[HSE06] beta-trisilicon tetranitride [P6₃/m], Si-H pair (Si_N–Hᵢ), charge +1, spin 1/2, on the N site with 3 Si at a mean 1.74 Å, about Cs symmetry, nucleus: N with 3 Si at 1.75 to 1.77 Å, 2.57 Å from the atom with the most spin, mean of 2 alike (remark: this charge is never the stable one): ¹⁴N HFC principal value Aii (lowest in magnitude) = 20.3 MHz, ¹⁴N principal hyperfine coupling constant (middle by magnitude) = 20.5 MHz, largest-magnitude principal value of the ¹⁴N hyperfine tensor = 39.6 MHz, core polarisation term of the ¹⁴N isotropic HFCC = -6.01 MHz